Calculations on interstitial C near the interface of SiO2 on the polar faces of 4H-SiC (model 3) (1.3 Å into the amorphous SiO2 from interface 1, the Si face, (0001), of 4H-SiC against SiO2, bonded to 1 O + 1 Si at charge +2, bonded to 1 O + 2 Si at charge -2) with HISS (remark: one site in one model; includes a wider rearrangement of the stack; the same calculation in HSE06 missed its lab check) yield an effective U for charge state +1 of 0.40 eV, an effective U for charge state 0 of 2.65 eV and an effective U for charge state -1 of 0.71 eV.